- IrKTe2 in R-3m: GW (G0W0@HSE06) calculated minimum vertical band gap 1.995 eV
- Hf3ZrO8 in P-4m2, -2% biaxial strain in the (001) plane: GLLB-SC CBM effective mass 1.16 m₀